Computed values

crystal	space group	case	theory	remark	result	measured
Na2PF	P3	-0.75% uniaxial strain along [0001]	DFT-PBEsol	-	average strain perpendicular to the loading direction 0.283 %	-
orthorhombic TiCoCu2Al2	Amm2	-	DFT-r2SCAN	-	N(E) within ~0.2 eV of E_F 0.489 states/eV per atom	-
trigonal Rh4CoAl3	P3m1	-	PET-OMat-S (machine-learned potential)	without LO-TO splitting	highest phonon wavenumber at q = 0 (without LO–TO splitting) 371 cm-1	-
trigonal Ni3AgCuIn	P3m1	-	MACE-MPA-0 (machine-learned potential)	-	mean atomic volume 13.8 Å³ per atom	-
BaSrRuHfO6	F-43m	-	HSEsol	-	net magnetic moment μ 0.20 μB/atom	-
cubic NaAgO	F-43m	-	DFT-PBE	-	formation enthalpy -0.53 eV/atom	-
B1 SiC	-	-	PET-OMAD-S (machine-learned potential)	-	shear modulus (VRH average) 283.3 GPa; Young's modulus (Voigt–Reuss–Hill average) 622.7 GPa; structural energy difference relative to the P63mc form 657.3 meV atom⁻¹	SiC (phase not stated): shear modulus 187 GPa (ceramic); SiC (α, P63mc): Young's modulus 480 GPa (ceramic, hot-pressed)
trigonal HfW2CN2	P3m1	on the lattice of HfNb2CN2	DFT-r2SCAN	-	N(E) within ~0.2 eV of E_F 0.483 states/eV per atom	-
hexagonal ZrVN2	P-6m2	-	r2SCAN+rVV10	doubtful	mean Fermi speed 3.059 10⁵ m/s	-
orthorhombic BaCa2Sb2	Cmc2_1	-	PBE+D3	-	calculated energy gap 0.31 eV	-
trigonal In2SSe2	P-3m1	-1% biaxial strain in the (0001) plane	PET-OMat-S+D3(BJ) (machine-learned potential)	-	E(ε) − E(0) 1.772 meV atom⁻¹; avg. in-plane stress (+ = tension) -1.201 GPa	-
PbZnS2	P3m1	-	DFT (LDA)	-	mean atomic volume 24.5 Å³ per atom	-
tetragonal In2PAs	P-4m2	-	SevenNet-l3i5+D3(BJ) (machine-learned potential)	-	shear modulus (VRH average) 27.98 GPa; Young's modulus (Voigt–Reuss–Hill average) 72.71 GPa; C11 101.3 GPa; C12 33.89 GPa; C13 45.77 GPa; C33 90.74 GPa	-
hexagonal NbTi2MoS8	P-6m2	+1.6% uniaxial strain along [11-20]	PBE+D3(BJ)	-	calculated energy gap 0.00 eV	-
orthorhombic HfPtSi	Pnma	-	PET-OMat-S (machine-learned potential)	-	formation enthalpy -1.10 eV/atom	-
sillimanite (Al2SiO5)	Pnma	-1% uniaxial strain along [001]	PET-MAD-S 1.6 (machine-learned potential)	-	E(ε) − E(0) 0.802 meV atom⁻¹; uniaxial stress (tension positive) -2.443 GPa	-